First-principles data

According to PET-MAD-S 1.6 (machine-learned potential), tetragonal Ti₂TaVGe₂ (space group P4̄m2) (fixed Ti₂ZrVGe₂ cell) (remark: without LO-TO splitting) has a highest optical phonon frequency at Γ of 269 1/cm. At the PBEsol level, tetragonal Cd₄SeSPo₂ (space group I4̄) shows a transverse sound velocity vt of the polycrystalline aggregate of 1.421 km s⁻¹ and a θD from the mean sound velocity of 151.2 K.